We ran r²SCAN on CsAu (cesium auride) [Cmcm, #63] and found that its D_calc is 6.82 g/cm3, its energy relative to competing phases is -30 meV/atom and its E_coh per atom is 2.42 eV per atom. Experimentally, CsAu (CsCl type, Pm-3m) has a density of 7.065 g/cm³.
We ran r²SCAN on Cs2SiTe4Zn [C222, #21] and found that its D_calc is 4.99 g/cm3, its energy relative to competing phases is 77 meV/atom and its E_coh per atom is 2.78 eV per atom.
We ran r²SCAN on CLaSi2W2 [P4/mmm, #123] and found that its D_calc is 9.71 g/cm3, its energy relative to competing phases is -4 meV/atom, its E_coh per atom is 6.56 eV per atom and its DOS at the Fermi level is 0.38 per eV per atom.
When RhZr [Pnma, #62] is calculated with r²SCAN, the D_calc is 8.91 g/cm3, the energy relative to competing phases is -81 meV/atom, the E_coh per atom is 6.44 eV per atom and the DOS at the Fermi level is 0.41 per eV per atom.
We ran r2SCAN+rVV10 on BrCl (bromine monochloride) [Cmcm, #63] (non-spin-polarized) and found that its D_calc is 3.41 g/cm3 and its E_coh per atom is 1.53 eV per atom.
We ran r²SCAN on CsK4Br5 [Immm] and found that its D_calc is 2.95 g/cm3, its energy relative to competing phases is 17 meV/atom and its E_coh per atom is 3.05 eV per atom.
When CoMnNi2 [P4/mmm, #123] is calculated with r²SCAN, the D_calc is 8.41 g/cm3, the energy relative to competing phases is 48 meV/atom, the E_coh per atom is 4.44 eV per atom and the DOS at the Fermi level is 0.50 per eV per atom.
We ran r²SCAN on CaPt5Sb [R-3m, #166] and found that its D_calc is 14.77 g/cm3, its energy relative to competing phases is 55 meV/atom, its E_coh per atom is 5.28 eV per atom and its DOS at the Fermi level is 0.70 per eV per atom.
We ran r²SCAN on AlPt2 [Pnma, #62] and found that its D_calc is 15.82 g/cm3, its energy relative to competing phases is -11 meV/atom, its E_coh per atom is 5.89 eV per atom and its DOS at the Fermi level is 0.36 per eV per atom.
When cubic TiS2 [Fd-3m] is calculated with r2SCAN+rVV10, the D_calc is 3.21 g/cm3, the energy relative to competing phases is 15 meV/atom and the E_coh per atom is 5.19 eV per atom. In the lab, TiS2 (C6, P-3m1) shows a density of 3.27 g/cm³. In the lab, TiS2 (CdI2 type, P-3m1) shows a cohesive energy of 326.2 kcal/mol, or 4.715 eV per atom.
We ran r2SCAN+U on Cr2O6Re [P42/mnm, #136] and found that its D_calc is 6.94 g/cm3.
We ran r²SCAN on NpTc2 [I41/amd, #141] and found that its D_calc is 13.22 g/cm3, its energy relative to competing phases is -17 meV/atom, its E_coh per atom is 5.70 eV per atom and its DOS at the Fermi level is 0.95 per eV per atom.